First-principles data

Formula & Symmetry & Functional & Result \\
\hline
TaOI2 & Pmmn & r²SCAN+rVV10 & net magnetic moment 0.00 μB/atom \\
Sn3TlBa4 & Pmm2, #25 & DFT (r2SCAN) & plasma energy in r2SCAN 1.80 eV; resistivity at 300 K of a square wire 8 nm wide in r2SCAN 84.9 μΩ cm; phonon-limited resistivity at 77 K by Ziman's formula 21.86 μΩ cm; rise of the phonon-limited resistivity with temperature at 300 K in r2SCAN 0.34 % per K; Drude lifetime of the electrons at 300 K in r2SCAN 15.8 fs; ratio of the highest to the lowest resistivity by direction in r2SCAN 52.24 \\
Rb2Ge2O3 & R-3m & hybrid DFT (HSE06) & volume 21.0 Å³/atom \\
LiBr3·2H2O & P1, #1 & r²SCAN+rVV10 & density 2.82 g/cm³; cohesive energy 3.09 eV/atom \\
LiICl4 & P-1, #2 & hybrid DFT (HSE06) & calculated least direct gap 3.27 eV \\
Al6GaAg & R-3m, #166 & phonons alone in PBEsol, at 300 K & mean free path of electrons at 300 K 12.7 nm \\
KPt7C15N15 & C2, #5 & DFT (r2SCAN) & density 4.28 g/cm³; energy above competing phases 188 meV/atom; cohesive energy 5.82 eV/atom \\
BiBaRa & P4/nmm, #129 & r²SCAN+rVV10 & net magnetic moment 0.00 μB/atom \\